With HSE06 ΔSCF on r²SCAN geometries, we obtain for a metal with a share of the trapped electrons at an O vacancy (charge 0) in amorphous InGaZnO4 of low density (4.75 g/cm³) (remark: not checked against measurements; a learned potential made the glass; some sites aren't minima in HSE06; some sites include a lasting rearrangement of the glass) a mean Ga 2p core-level binding-energy shift over 16 Ga sites (relative to the Ga mean in the defect-free film) of -0.47 eV, a lower end of the range of Ga 2p binding-energy shifts ΔE_b at 16 Ga sites (zero at the Ga mean of the film without defects) of -1.01 eV, a maximum ΔE_B(Ga 2p) over 16 Ga-occupied sites, referenced to the mean for Ga in the defect-free film of -0.07 eV, a 1σ width of the Ga 2p core-level shift (CLS) distribution for the 16 sites where that species is Ga of 0.32 eV, a mean In 3d core-level binding-energy shift over 32 In sites (relative to the In mean in the defect-free film) of -0.30 eV and a lower end of the range of In 3d binding-energy shifts ΔE_b at 32 In sites (zero at the In mean of the film without defects) of -1.17 eV.